DFT results

Task: estimate the DFT (r2SCAN) result for the (310) surface of κ-Co3AlC [Pm-3m].
Answer: surface energy σ 2.3 J m-2

Q: What does DFT (r2SCAN) give for the (001) surface plane of calcium scandium thorium oxide (Ca3Sc8ThO16) [P21]?
A: The surface energy σ is 1.1 J m-2.

Task: estimate the r2SCAN+rVV10 result for the (111) surface of Cs2ZrSnTe4 [P2/m].
Answer: surface energy σ 0.2 J m-2

Task: estimate the DFT (r2SCAN) result for the (105) surface plane of thorium rhodium germanide (ThRh2Ge2) [I4/mmm].
Answer: surface energy σ 1.2 J m-2

Q: What does DFT (r2SCAN) give for the (100) surface of HfGa2Al [I4/mmm]?
A: The surface energy σ is 1.5 J m-2.

Task: estimate the DFT (r2SCAN) result for the (110) surface plane of scandium cobalt ruthenium boride (ScCo2RuB2) [Cmmm].
Answer: surface energy σ 2.4 J m-2

Q: What does DFT (r2SCAN) give for the (001) surface plane of V-Ni-Cu-Ga compound V3Ni9Cu3Ga [P21/m] (NSP calculation)?
A: The surface energy σ is 1.3 J m-2.

Task: estimate the r2SCAN+U result for the (100) surface plane of B2CuO4 [I-4].
Answer: surface energy σ 1.0 J m-2

Measurements on B2O3 (phase not stated) find a mean surface energy of 0.096 J/m² (solid).
Task: estimate the DFT (r2SCAN) result for the (001) surface of B2O3 [Cmcm].
Answer: surface energy σ 0.1 J m-2

Task: estimate the r2SCAN+rVV10 result for the (10-1) surface plane of rubidium cerium sulfide (Rb2CeS3) [C2/m].
Answer: surface energy σ 0.4 J m-2

Task: estimate the r2SCAN+rVV10 result for the (21-1) surface plane of cadmium beryllium telluride (CdBe4Te5) [C2].
Answer: surface energy σ 0.5 J m-2

Q: What does DFT (PBEsol) give for the (211) surface plane of aluminum molybdenum oxide (Al2MoO6) [P42/mnm]?
A: The surface energy σ is 1.0 J m-2.

Task: estimate the DFT (r2SCAN) result for the (0001) surface plane of Sr-Al compound SrAl3 [P63/mmc].
Answer: surface energy σ 0.7 J m-2

Task: estimate the r2SCAN+rVV10 result for the (011) surface plane of magnesium indium aluminum sulfide (Mg4In3Al5S16) [P-1].
Answer: surface energy σ 0.8 J m-2

Task: estimate the DFT (r2SCAN) result for the (31-1) surface plane of scandium titanium nickel silicide (ScTiNiSi2) [C2/m] (NSP calculation).
Answer: surface energy σ 1.8 J m-2

Q: What does DFT (r2SCAN) give for the (210) surface plane of BiCa12NaSn4Te18 [P4/mmm]?
A: The surface energy σ is 0.4 J m-2.

Q: What does r2SCAN+rVV10 give for the (110) surface of Ag2CdSnSe4 [I-4] (remark: may be polar)?
A: The surface energy σ is 0.5 J m-2.

Task: estimate the DFT (r2SCAN) result for the (10-10) surface plane of indium tungsten nitride (In2WN4) [R-3].
Answer: surface energy σ 1.4 J m-2

Task: estimate the DFT (r2SCAN) result for the (122) surface plane of Ga3S11TeY15 [P1].
Answer: surface energy σ 0.7 J m-2

Q: What does DFT (r2SCAN) give for the (0001) surface plane of cesium hafnium nitride (CsHf2N3) [P-3m1] (remark: may be polar)?
A: The surface energy σ is 1.8 J m-2.

Q: What does DFT (r2SCAN) give for the (105) surface plane of ytterbium titanium oxide (YbTi8O6) [C2/m]?
A: The surface energy σ is 1.6 J m-2.

Q: What does r2SCAN+rVV10 give for the (510) surface plane of Al4As4MgTe [Cmc21]?
A: The surface energy σ is 0.8 J m-2.

Task: estimate the DFT (r2SCAN) result for the (001) surface plane of chromium titanium nitride (CrTi2N3) [I4/mmm].
Answer: surface energy σ 1.2 J m-2

Task: estimate the r2SCAN+rVV10 result for the (110) surface plane of ClF5Te [P1].
Answer: surface energy σ 0.1 J m-2

Q: What does DFT (r2SCAN) give for the (0001) surface of LuGaF6 [R-3]?
A: The surface energy σ is 0.9 J m-2.

Task: estimate the DFT (r2SCAN) result for the (011) surface plane of barium calcium germanide (Ba3Ca2Ge3) [Cmcm].
Answer: surface energy σ 0.5 J m-2

Task: estimate the r2SCAN+rVV10 result for the (102) surface of Th2Te3Se [P21/m].
Answer: surface energy σ 0.7 J m-2

Q: What does DFT (r2SCAN) give for the (103) surface of BiMg4Se2I [I-4]?
A: The surface energy σ is 0.4 J m-2.

Q: What does DFT (r2SCAN) give for the (021) surface plane of Mo-Ni compound MoNi3 [Pmmn] (NSP calculation)?
A: The surface energy σ is 2.6 J m-2.

Q: What does r2SCAN+rVV10 give for the (100) surface plane of GePa2Se [I41/amd]?
A: The surface energy σ is 1.3 J m-2.

Task: estimate the DFT (r2SCAN) result for the (2-1-16) surface plane of dolomite-type B2MgO6Sn.
Answer: surface energy σ 1.3 J m-2

Q: What does DFT (r2SCAN) give for the (102) surface plane of As4GeSnZn2 [I-4]?
A: The surface energy σ is 0.7 J m-2.